crystal, space group, system, functional, result, measured
hcp Ni, P63/mmc, -, DFT (r2SCAN), net magnetic moment μ 0.68 Bohr magnetons per atom, "Ni (fcc, Fm-3m): saturation moment per atom = 0.606 μB (0 K)"
SnPtS4, -, "two-dimensional crystal, uniaxial Δa/a_0 = +3%, with a the shortest lattice vector", PET-OMAD-S (machine-learned potential), "E(ε) − E(0) 7.007 meV atom⁻¹; in-plane uniaxial stress (+ tensile, − compressive) 2.014 N/m", -